Simulation summary

1. orthorhombic tantalum monohydride (#66), element: H: PET-MAD, harmonic (on a structure that the potential relaxed and DFT didn't) MLIP-predicted lowest ω_opt(Γ) (< 0 if imaginary) 108 cm^-1, highest Γ-point phonon frequency without LO-TO splitting (machine-learning potential) 1627 cm^-1, MLIP-predicted frequency of the softest cell-doubling mode (negative for an unstable mode) 71 cm^-1, largest imaginary phonon frequency from a machine-learning potential (given as negative, 0 if none) 0 cm^-1, highest phonon frequency from a machine-learned interatomic potential 1661 cm^-1, ⟨ω_ph⟩ (ML potential) 745 cm^-1
2. rhombohedral CsGe3NbO9 (#155): GW (G0W0 from r2SCAN) calculated band gap 6.5 eV
3. cubic TiFe3 (#225): r²SCAN maximum atomic magnetic moment μ_max 2.70 μ_B, μ_0M_s 1.27 T, spin polarization ratio at the Fermi energy (absolute value) 50 %
4. tetragonal Na2CdSiO4 (#121): PBEsol, with HSE06's band energies ab-plane electron mobility μ_e for tetragonal, trigonal or hexagonal symmetry 74 cm²/(V s)